DFT results

triclinic Ir4P5N3 in P1 by DFT-LDA -> energy relative to the composition-weighted average of IrN2 and IrP2 in their P21/c forms 147.1 meV per atom